Relaxed structures from a DFT study of a free-standing (001) film of 6 cation layers cut from tetragonal (P42/nmc) HfO2; indexed on a 3.6 × 3.6 × 5.2 Å cell, with 2 NH3 taken up on each face per 25 Å² cell

They can include metastable forms, forms that only their symmetry keeps from distorting, and reference structures, such as a clean host or a free molecule. Many lattices were held, and may come from another functional. Learned potentials proposed many of the starting structures, and made any amorphous part.

A film (12 H, 12 Hf, 4 N and 24 O atoms), relaxed in r2SCAN+rVV10:
52
Lattice="5.0421 0 0 0 5.0421 0 0 0 33.7" pbc="T T F"
H 0.811 3.638 7.024
H 4.446 1.804 7.085
N 1.142 3.882 7.95
N 4.066 1.541 7.986
H 3.058 1.73 8.026
H 2.145 3.678 8.029
H 4.15 0.525 8.105
H 1.075 4.899 8.083
O 1.552 1.4 9.187
O 3.66 4.025 9.279
Hf 0.11 2.709 9.819
Hf 2.604 0.22 10.457
O 0.988 4.102 10.963
O 4.093 1.531 11.11
O 1.553 1.438 11.887
O 3.488 4.212 12.117
Hf 0.115 0.259 12.692
Hf 2.603 2.684 13.085
O 0.915 3.72 13.664
O 3.925 1.329 13.974
O 1.389 1.356 14.455
O 3.431 3.705 14.78
Hf 0.107 2.682 15.401
Hf 2.631 0.27 15.689
O 0.938 4.299 16.297
O 3.879 1.606 16.668
O 1.342 1.672 17.054
O 3.544 4.197 17.367
Hf 0.086 0.319 18.009
Hf 2.634 2.666 18.328
O 1.269 4.06 18.96
O 3.708 1.16 19.289
O 1.175 1.475 19.728
O 3.534 3.538 20.057
Hf 2.266 5.025 20.659
Hf 4.773 2.261 20.997
O 0.99 3.78 21.581
O 3.781 0.691 21.83
O 1.252 1.17 22.531
O 3.801 3.135 22.779
Hf 0.002 4.679 23.238
Hf 2.534 2.07 23.881
O 1.222 3.565 24.396
O 3.87 0.659 24.533
H 0.334 1.094 25.635
H 4.685 3.059 25.584
H 1.558 0.018 25.665
N 1.357 1.022 25.72
N 3.676 3.162 25.741
H 3.507 4.172 25.663
H 1.661 1.394 26.612
H 3.456 2.84 26.676

A film (12 H, 12 Hf, 4 N and 24 O atoms), relaxed in r2SCAN+rVV10:
52
Lattice="5.0421 0 0 0 5.0421 0 0 0 33.7" pbc="T T F"
H 0.21 1.472 7.011
H 1.618 3.272 7.093
N 4.934 1.267 7.951
H 3.922 1.43 8.03
H 3.005 3.363 8.022
N 2.006 3.583 7.974
H 1.952 4.609 8.05
H 0 0.261 8.119
O 2.385 1.065 9.12
O 4.492 3.687 9.342
Hf 0.99 2.394 9.82
Hf 3.377 4.943 10.443
O 4.927 1.126 10.859
O 1.798 3.752 11.175
O 2.3 1.253 11.785
O 4.199 4.053 12.193
Hf 0.765 0.209 12.646
Hf 2.99 2.705 13.051
O 4.576 1.517 13.519
O 1.439 3.795 13.983
O 1.894 1.241 14.371
O 3.797 3.504 14.871
Hf 0.359 2.318 15.316
Hf 2.574 4.841 15.722
O 4.17 0.988 16.168
O 1.028 3.765 16.68
O 1.491 1.279 17.021
O 3.391 4.055 17.533
Hf 4.988 0.202 17.978
Hf 2.16 2.725 18.385
O 3.765 1.54 18.83
O 0.626 3.802 19.33
O 1.081 1.248 19.718
O 2.985 3.526 20.182
Hf 4.572 2.338 20.65
Hf 1.755 4.834 21.054
O 3.362 0.989 21.507
O 0.219 3.79 21.917
O 0.721 1.291 22.525
O 2.634 3.917 22.842
Hf 4.184 0.101 23.257
Hf 1.528 2.651 23.879
O 3.068 1.358 24.357
O 0.134 3.98 24.582
H 2.52 4.784 25.577
H 0.568 0.437 25.653
N 0.51 1.463 25.724
H 4.552 1.679 25.67
H 3.637 3.613 25.675
N 2.626 3.779 25.749
H 0.891 1.78 26.606
H 2.303 3.579 26.689
